Simulation summary

We ran LDA on a S-on-Se substitution (6-fold site) in Sb10 Se3 in R-3m, no. 166 (substitution level 1/12) (remark: doubtful: it includes the strain energy of another functional's geometry) and found that its substitution energy is -0.09 eV. We ran MACE-MPA-0 (machine-learned potential) on a Mn-on-Ti substitution (3-fold site) in C5 Ti8 in R-3m, no. 166 (substitution level 1/16) and found that its substitution energy is 1.05 eV. We ran PBEsol on the Sn7 Ti10 (11-20) surface in P-31m, no. 162 (8.1 Å thick film) and found that its work function is 4.08 eV. When the Au2 Pd1 Zn3 Zr3 (10-10) surface in P-62m, no. 189 (19.3 Å thick film) is calculated with PBEsol, the average DOS within approximately ±0.2 eV of the Fermi level is 0.802 states/eV per atom.